First-principles data

Crystal; Symmetry; Functional; Result
Ti10CuSn7; #162; DFT-r2SCAN; maximum local spin magnetic moment μ_spin within a sphere 0.44 Bohr magnetons
V5Ge3; #193; DFT-r2SCAN; "volume scaling exponent of the magnetic moment 3.88; B 122 GPa"
Hf2TiFe3; #123; DFT-r2SCAN; "real relative permittivity (n² − k²) at 633 nm 12; imaginary permittivity ε″ at 633 nm 22"
Ca2ZnMnO5; Cmc21; r2SCAN+U; "second-order elastic constant C11 257 GPa; second-order elastic constant C12 45.8 GPa; second-order elastic constant C13 53.2 GPa; second-order elastic constant C22 180 GPa; second-order elastic constant C23 81.0 GPa; second-order elastic constant C33 132 GPa"
DyMg3; Fm-3m; DFT-r2SCAN; "modulus of elasticity in shear 29.7 GPa; Young's modulus E 72.4 GPa; Poisson's ratio ν 0.22; volumetric mass density 4.04 g/cc; B 43.1 GPa; AU 1.7"
CeCrN2H; #123; r2SCAN shifted to the HSE06 gap; "refractive index extrapolated to infinite wavelength 4.14; electronic contribution to the dielectric constant 17.1; n at 589 nm 4.65; double refraction at long wavelengths 0.285; refractive-index anisotropy at 589 nm 0.934; direct-transition absorption onset at α = 1 × 10⁴ cm⁻¹ 1.41 eV"
C9H3BrOS2; P-1; r2SCAN+rVV10; "first-neighbor distance r(C–H) 1.08 Å; first-neighbor distance r(C–O) 1.22 Å; dNN(C–C) 1.36 Å; first-neighbor distance r(C–S) 1.71 Å; first-neighbor distance r(C–Br) 1.88 Å"
Sc3RhZn3Ge2; #189; DFT-r2SCAN; "real relative permittivity (n² − k²) at 633 nm 1.7; imaginary permittivity ε″ at 633 nm 17"